First-principles data

[PBEsol] Cs2AgBiBr6 double perovskite, (001) biaxial strain, ε_∥ = +1.5%, ε_⊥ = 0: E_strained − E_unstrained = 2.701 meV/atom, average in-plane normal stress (+ tensile, − compressive) = 0.828 GPa
[PBEsol] CaNb2O6 (space group C2/m), (001) biaxial strain, ε_∥ = +1%, ε_⊥ = 0: E_strained − E_unstrained = 2.366 meV/atom, average in-plane normal stress (+ tensile, − compressive) = 2.734 GPa
[r2SCAN] β-Mg2Si, biaxial ε_∥ = +2%, (110) plane: E_strained − E_unstrained = 7.165 meV/atom, average in-plane normal stress (+ tensile, − compressive) = 2.621 GPa
[PBEsol] SnSi3 (space group Imm2), uniaxial strain ∥ [001]: -0.8%: E_strained − E_unstrained = 0.559 meV/atom, applied uniaxial stress (σ > 0 for tension) = -0.963 GPa
[PET-OMat-S (machine-learned potential)] GeSi8C (space group R3m), (10-10) biaxial strain, ε_∥ = +1.5%, ε_⊥ = 0: E_strained − E_unstrained = 5.742 meV/atom, average in-plane normal stress (+ tensile, − compressive) = 3.193 GPa
[MACE-MPA-0 (machine-learned potential)] Be2PN3 (space group Cmc21), uniaxial strain ∥ [001]: +1.5%: E_strained − E_unstrained = 2.893 meV/atom, applied uniaxial stress (σ > 0 for tension) = 7.768 GPa
[PBEsol+D3(BJ)] AlN (space group F-43m), uniaxial strain ∥ [001]: +4.5%: E_strained − E_unstrained = 12.04 meV/atom, applied uniaxial stress (σ > 0 for tension) = 9.091 GPa
[PBEsol] LiNbO3-type MgTiO3 (space group R3c), uniaxial strain ∥ [0001]: -0.5%: E_strained − E_unstrained = 0.216 meV/atom, applied uniaxial stress (σ > 0 for tension) = -1.119 GPa
[EDIP (force field)] hexagonal diamond Si (space group P63/mmc), biaxial ε_∥ = +1.5%, (0001) plane: E_strained − E_unstrained = 6.152 meV/atom, average in-plane normal stress (+ tensile, − compressive) = 3.232 GPa
[MS2] Al2CS (space group P-4m2), sheared by +2.25% between the [001] and [110] axes: E_strained − E_unstrained = 2.028 meV/atom, stress in shear = 2.018 GPa
[MACE-MPA-0 (machine-learned potential)] Ga4AlP4As (space group Imm2), biaxial ε_∥ = -0.8%, (010) plane: E_strained − E_unstrained = 1.374 meV/atom, average in-plane normal stress (+ tensile, − compressive) = -1.294 GPa
[PET-OMat-S (machine-learned potential)] cubic BAs (space group F-43m), +1.12% shear strain between [110] and [001]: E_strained − E_unstrained = 0.706 meV/atom, stress in shear = 1.487 GPa
[r2SCAN+D4] MgCdZnO3 (space group P-3m1), uniaxial strain ∥ [0001]: -2%: E_strained − E_unstrained = 3.240 meV/atom, applied uniaxial stress (σ > 0 for tension) = -4.842 GPa
[PET-OMAD-S (machine-learned potential)] ScTaO4 (space group I-4m2), uniaxial strain ∥ [001]: -0.75%: E_strained − E_unstrained = 0.284 meV/atom, applied uniaxial stress (σ > 0 for tension) = -0.922 GPa
[LDA] SrSeO4 (space group I41/a), biaxial ε_∥ = -2.25%, (001) plane: E_strained − E_unstrained = 7.925 meV/atom, average in-plane normal stress (+ tensile, − compressive) = -4.067 GPa
[r2SCAN] Al5As3Sb2 (space group Imm2), biaxial ε_∥ = +2%, (001) plane: E_strained − E_unstrained = 6.383 meV/atom, average in-plane normal stress (+ tensile, − compressive) = 1.974 GPa
[r2SCAN+D3(BJ)-ATM] Al2SnSe (space group I-42d), biaxial ε_∥ = +3%, (110) plane: E_strained − E_unstrained = 16.33 meV/atom, average in-plane normal stress (+ tensile, − compressive) = 3.156 GPa
[PBEsol] Sc3GaN4 (space group Cmmm), -1.5% biaxial strain in the (010) plane, other dimensions held: E_strained − E_unstrained = 8.785 meV/atom, average in-plane normal stress (+ tensile, − compressive) = -8.684 GPa
[rev-vdW-DF2] C (space group Fd-3m), +2.4% uniaxial strain along [111], other dimensions held: E_strained − E_unstrained = 11.39 meV/atom, applied uniaxial stress (σ > 0 for tension) = 25.85 GPa
[PBEsol] MgSe (space group R3m), ε = +1.6% along [1-100], all other strain components zero: E_strained − E_unstrained = 1.388 meV/atom, applied uniaxial stress (σ > 0 for tension) = 1.106 GPa
[r2SCANh] Sn6Si3Ge (space group R3m), -1% uniaxial strain along [11-20]: E_strained − E_unstrained = 0.991 meV/atom, applied uniaxial stress (σ > 0 for tension) = -1.087 GPa
[PET-OMAD-S (machine-learned potential)] TiSi4TaC6 (space group P3m1), biaxial ε_∥ = +1.2%, (10-10) plane: E_strained − E_unstrained = 4.405 meV/atom, average in-plane normal stress (+ tensile, − compressive) = 5.042 GPa
[LDA] MgHgBeS3 (space group Imm2), biaxial ε_∥ = -4.5%, (001) plane: E_strained − E_unstrained = 20.92 meV/atom, average in-plane normal stress (+ tensile, − compressive) = -3.922 GPa
[MACE-MPA-0+D3(BJ) (machine-learned potential)] KMg4Sb3 (space group R-3m), (0001) biaxial strain, ε_∥ = +3%, ε_⊥ = 0: E_strained − E_unstrained = 13.48 meV/atom, average in-plane normal stress (+ tensile, − compressive) = 2.311 GPa